ZrTaAu (P4/nmm, #129)
functional: DFT (r2SCAN)
unscreened plasma energy of free electrons: 4.36 eV
least unscreened plasma energy over polarisations: 3.33 eV
lowest plasmon: 15.38 eV
sunlight absorbed by an opaque piece: 46 %
daylight through a 10 nm film: 22 %
width of hyperbolic range: 0.00 eV

Ag$_2$GaCl$_6$ (C2/c, #15)
functional: hybrid DFT (HSE06)
theoretical band gap: 0.0 eV

CrPd$_6$Au$_5$ (Immm, #71)
functional: DFT (r2SCAN)
mean Bader charge (Cr): 1.07 e
mean Bader charge (Pd): -0.04 e
mean Bader charge (Au): -0.17 e

Tl3Bi3US8 (R-3m)
functional: r²SCAN+rVV10 shifted to the HSE06 gap
refractive index at 589 nm (across c): 3.51
refractive index at 589 nm (along c): 3.44

Pb$_2$BiTaO$_6$ (R$\bar{3}$, #148)
functional: DFT (r2SCAN)
hole mass (in the ab plane): 0.51 m_e
hole mass (along c): 0.98 m_e

Sc$_5$PdIn$_4$ (P4/mmm, #123)
functional: DFT (r2SCAN)
resistivity times mean free path along worst axis: 21.8 ×10⁻¹⁶ Ω m²
spin polarisation of current: 4 %

Tl3In3VBr8 (R-3m)
functional: r²SCAN+U+rVV10
electron effective mass: 0.30 electron masses

La$_2$PdAl$_6$Si$_4$ (R$\bar{3}$m, #166)
functional: DFT (r2SCAN)
mean Bader charge (La): 1.45 e
mean Bader charge (Pd): -3.72 e
mean Bader charge (Al): 1.75 e
mean Bader charge (Si): -2.42 e

Sc$_6$Ge$_2$PS$_3$ (C2/m, #12)
functional: DFT (r2SCAN)
electrons per atom (filled shells, Sc 3d): 1.8
band centre from the Fermi level (filled shells, Sc 3d): -2.95 eV
electrons per atom (filled shells, Ge 4s): 1.4
band centre from the Fermi level (filled shells, Ge 4s): -8.53 eV
electrons per atom (filled shells, Ge 4p): 3.3
band centre from the Fermi level (filled shells, Ge 4p): -1.99 eV

YbCd2Sb2 (P-3m1)
functional: r²SCAN+rVV10
absorption of a small sphere in water (400 to 700 nm): 5.6 μm²/μm³
absorption of a small sphere in water (700 to 1350 nm): 3.1 μm²/μm³

Sc$_2$Rh$_2$Zn$_{15}$ (R$\bar{3}$m, #166)
functional: DFT (r2SCAN)
resistivity times mean free path along worst axis: 25.3 ×10⁻¹⁶ Ω m²

Rb2CaEuSb2 (P-4m2)
functional: r²SCAN+rVV10
magnetic moment: 0.0 μB per atom

Tl2PrScTe4 (P2/m)
functional: r²SCAN+rVV10
formation energy: -1.1 eV per atom

KCdPO$_4$ (Cmcm, #63)
functional: DFT (r2SCAN)
field gradient Vzz (K): 2.37 ×10²¹ V/m²
field gradient's asymmetry (K): 0.37
quadrupole coupling size (K): 3.46 MHz
highest NQR line (K): 1.77 MHz
field gradient Vzz (Cd): -13.4 ×10²¹ V/m²
field gradient's asymmetry (Cd): 0.41

ScNb (P2$_1$/m, #11)
functional: DFT (r2SCAN)
volume: 21 Å³ per atom

Pd2US4 (#88)
functional: DFT (r2SCAN)
mean Bader basin volume (Pd): 17.2 Å³
mean Bader basin volume (U): 19.1 Å³
mean Bader basin volume (S): 20.9 Å³

Sc$_3$Cu$_4$Zn$_2$ (C2/m, #12)
functional: DFT (r2SCAN)
permittivity at 633 nm (ε1): -11
permittivity at 633 nm (ε2): 12

Y4GeS3 (I4/mmm)
functional: DFT (r2SCAN)
formation energy: -2.0 eV per atom

TiCuIn (Cmcm, #63)
functional: DFT (r2SCAN)
mean Bader charge (Ti): 1.06 e
mean Bader charge (Cu): -0.64 e
mean Bader charge (In): -0.41 e

Y$_6$C$_2$NTe$_3$ (C2/m, #12)
functional: DFT (r2SCAN)
field gradient Vzz (C): 0.20 ×10²¹ V/m²
field gradient's asymmetry (C): 0.02
field gradient Vzz (N): 0.02 ×10²¹ V/m²

Mg$_7$InBi$_6$ (R3, #146)
functional: r²SCAN+rVV10
resistivity times mean free path along worst axis: 52.5 ×10⁻¹⁶ Ω m²

C$_{14}$H$_2$F$_{10}$N$_2$ (P2$_1$/c, #14)
functional: r²SCAN+rVV10
volume: 11 Å³ per atom

La$_2$ScRh$_4$P$_3$ (P$\bar{4}$m2, #115)
functional: DFT (r2SCAN)
resistivity times mean free path along worst axis: 47.4 ×10⁻¹⁶ Ω m²

C$_{15}$H$_{14}$BrN$_3$O$_4$ (P2$_1$, #4)
functional: hybrid DFT (HSE06)
theoretical band gap: 3.4 eV

SrTeO$_3$ (Pnma, #62)
functional: DFT (r2SCAN)
theoretical least direct gap with spin-orbit coupling: 3.96 eV

Nb5In2 (C2/m)
functional: DFT (r2SCAN)
remark: metallic, and in good metals electrons carry most of the heat
bulk over shear modulus: 2.79
longitudinal sound speed: 5.08 km/s
transverse sound speed: 2.50 km/s
mean sound speed: 2.81 km/s
Debye temperature: 313 K
minimum lattice thermal conductivity: 0.79 W/(m K)

V2NiRh9 (P4/mmm)
functional: DFT (r2SCAN)
states at the Fermi level per eV per atom of its element (V 3d): 0.85
states at the Fermi level per eV per atom of its element (Ni 3d): 1.31
states at the Fermi level per eV per atom of its element (Rh 4d): 0.74

Cs$_3$ClF$_2$ (P$\bar{3}$m1, #164)
functional: r²SCAN+rVV10 shifted to the HSE06 gap
refractive index at 589 nm (across c): 1.59
refractive index at 589 nm (along c): 1.60

Y$_6$Sn$_2$AsTe$_3$ (C2/m, #12)
functional: r²SCAN+rVV10
absorption of a small sphere in water (400 to 700 nm): 14 μm²/μm³
absorption of a small sphere in water (700 to 1350 nm): 5.9 μm²/μm³

SrMgPt$_2$Sn (I$\bar{4}$m2, #119)
functional: DFT (r2SCAN)
states at the Fermi level per eV per atom of its element (Sr 4d): 0.37
states at the Fermi level per eV per atom of its element (Pt 5d): 0.28
states at the Fermi level per eV per atom of its element (Sn 5s): 0.062
states at the Fermi level per eV per atom of its element (Sn 5p): 0.64

CaCePa$_2$O$_8$ (I$\bar{4}$m2, #119)
functional: DFT (r2SCAN)
mean Bader charge (Ca): 1.61 e
mean Bader charge (Ce): 2.40 e
mean Bader charge (Pa): 2.98 e
mean Bader charge (O): -1.25 e

CsAc(SO4)2 (P21/m)
functional: DFT (r2SCAN)
mean Bader charge (Cs): 0.92 e
mean Bader charge (Ac): 2.49 e
mean Bader charge (S): 4.09 e
mean Bader charge (O): -1.45 e